Calculated properties

Task: estimate the r2SCAN+rVV10 result for HgCd2Se2S (Cmc21).
Answer: ρ_calc 6.21 g/cc, energy relative to the most stable decomposition products 29 meV atom⁻¹ and cohesion energy 2.54 eV per atom